First-principles data

formula & system & method & remark & energy of the strained cell relative to the stress-free cell [meV per formula unit] & mean biaxial stress (negative if compressive) [GPa] \\
\hline
Ba4Zr3O10 member of the Ruddlesden-Popper homologous series & (001) film at +2% biaxial strain, space group Cmce & r²SCAN+rVV10 & not checked against measurements & 190.8 & 5.5 \\
GdScO3 crystallized in a perovskite lattice & (111) film at +2% biaxial strain, space group P21/c & LDA & not checked against measurements & 32.8 & 3.1 \\
KTaO3 crystallized in a perovskite lattice & (111) film at 0% biaxial strain, space group Pm-3m & r²SCAN+rVV10 & not checked against measurements & -0.3 & 0.0 \\